Relaxed structures from a DFT study of these cases:
- bulk wurtzite Al0.67Sc0.33N; ordered alloy with zigzag chains of the rarer cation, stress-free
- bulk fcc Pt; stress-free
- a shorted capacitor of wurtzite Al0.67Sc0.33N (0001) between Pt(111) electrodes; 8 cation planes thick, ordered alloy with zigzag chains of the rarer cation, fcc Pt strained to fit the film, abrupt single-domain model

They can include metastable forms, forms that only their symmetry keeps from distorting, and reference structures, such as a clean host or a free molecule. Many lattices were held, and may come from another functional. Learned potentials proposed many of the starting structures, and made any amorphous part.

A periodic stack of film and electrode (20 Al, 24 N, 16 Pt and 8 Sc atoms), relaxed in r2SCAN+rVV10 with its third lattice vector free:
68
Lattice="5.6364 0 0 -2.8182 4.9051 0 0.4811 2.3977 31.4735" pbc="T T T"
Al 2.828 1.674 0.005
Al 0.009 3.238 0.007
N 2.902 1.785 1.89
N 0.084 3.127 1.891
N 2.673 4.909 2.012
Sc -0.888 4.908 2.365
Al 4.687 1.671 2.456
Al 1.869 3.241 2.455
N 4.614 1.777 4.345
N 1.795 3.135 4.344
N -0.8 4.908 4.545
Al 2.832 1.686 4.927
Al 0.015 3.226 4.928
Sc 2.752 4.908 4.856
N 2.908 1.788 6.816
N 0.09 3.127 6.816
N 2.676 4.91 7.028
Sc -0.869 4.91 7.311
Al 4.685 1.688 7.409
Al 1.866 3.226 7.411
N 4.607 1.788 9.29
N 1.789 3.128 9.293
N -0.796 4.911 9.5
Sc 2.748 4.912 9.787
Al 2.832 1.69 9.884
Al 0.013 3.226 9.883
N 2.913 1.795 11.762
N 0.092 3.122 11.762
N 2.67 4.912 11.988
Sc -0.859 4.912 12.241
Al 4.68 1.698 12.371
Al 1.862 3.22 12.364
N 1.78 3.108 14.246
N 4.599 1.808 14.259
N -0.771 4.911 14.412
Sc 2.765 4.906 14.66
Al 2.823 1.677 14.85
Al 0.013 3.243 14.85
N 2.883 1.784 16.755
N 0.076 3.136 16.756
N 2.652 4.904 16.778
Al 4.69 1.643 17.259
Al 1.872 3.272 17.301
Sc -0.941 4.91 17.312
Al 1.836 1.602 20.002
Al 4.683 1.609 20.016
Al 3.291 4.041 19.996
Al 0.469 4.081 20.003
Pt 0.453 2.444 21.966
Pt 3.266 2.421 21.953
Pt -0.943 4.88 21.992
Pt 1.885 4.885 21.956
Pt 3.262 4.046 24.311
Pt 0.453 4.067 24.316
Pt -0.963 6.516 24.314
Pt 1.854 6.505 24.294
Pt 4.628 3.208 26.536
Pt 3.317 5.636 26.541
Pt 1.874 3.285 26.569
Pt 0.458 5.696 26.604
Pt 0.434 2.396 28.579
Pt -0.869 4.723 28.886
Pt 1.948 4.976 28.893
Pt 3.089 2.384 28.978
N -0.585 4.25 30.905
N 2.234 5.459 30.909
N 2.585 2.402 31.104
Sc 6.07 2.402 31.23

A periodic stack of film and electrode (20 Al, 24 N, 16 Pt and 8 Sc atoms), relaxed in r2SCAN+rVV10 with its third lattice vector free:
68
Lattice="5.6364 0 0 -2.8182 4.9051 0 -1.3167 -1.1904 31.442" pbc="T T T"
Al 2.867 1.702 0.009
Al 0.036 3.277 0.032
N 2.996 1.862 1.869
N 0.159 3.11 1.883
N -0.14 0.039 1.966
Sc 1.983 0.04 2.265
Al -0.894 1.702 2.49
Al 1.928 3.27 2.468
N 1.865 3.167 4.344
N -0.953 1.798 4.359
N 2.082 0.033 4.493
Sc 0.016 0.029 4.878
Al 2.892 1.703 4.928
Al 0.077 3.267 4.925
N 2.971 1.809 6.814
N 0.154 3.161 6.813
N -0.071 0.031 7.035
Sc 2.019 0.031 7.349
Al -0.887 1.718 7.417
Al 1.931 3.25 7.42
N -0.967 1.817 9.298
N 1.851 3.149 9.3
N 2.089 0.03 9.512
Sc -0.009 0.031 9.806
Al 2.896 1.716 9.908
Al 0.078 3.249 9.909
N 2.973 1.818 11.786
N 0.155 3.146 11.787
N -0.087 0.03 11.977
Sc 2.01 0.03 12.278
Al -0.889 1.711 12.393
Al 1.929 3.253 12.394
N -0.963 1.812 14.273
N 1.855 3.152 14.276
N 2.092 0.029 14.435
Sc 0.01 0.031 14.768
Al 2.892 1.702 14.869
Al 0.073 3.261 14.87
N 2.964 1.805 16.753
N 0.145 3.156 16.754
N -0.097 0.03 16.931
Sc 2.004 0.027 17.372
Al -0.893 1.703 17.374
Al 1.928 3.259 17.361
Pt 0.235 0.095 19.717
Pt 3.079 0.105 19.816
Pt -1.171 2.539 19.754
Pt 1.649 2.559 19.771
Pt 1.63 -0.697 22.053
Pt 4.47 -0.708 22.093
Pt 0.206 1.741 22.077
Pt 3.042 1.763 22.093
Pt 1.619 1.052 24.337
Pt -1.198 1.047 24.371
Pt 0.211 3.521 24.399
Pt -2.592 3.543 24.456
Al 1.639 2.641 26.27
Al -1.181 2.692 26.331
Pt 3.009 0.468 26.697
Pt 0.232 0.597 26.767
Pt -3.962 3.792 28.371
Pt -1.295 3.691 28.515
Al -2.532 1.503 28.929
Al 0.296 1.87 28.953
N -2.36 0.747 30.649
N 0.463 1.877 30.798
Sc 4.299 -1.136 31.25
N 0.736 -1.148 31.308
